At the an optimally tuned hybrid with spin-orbit coupling level, TlBe2F5 (P4132) shows a calculated band gap of 9.6 eV.
At the HSE06 level, elpasolite K2NaTiF6 shows a calculated band gap of 3.3 eV.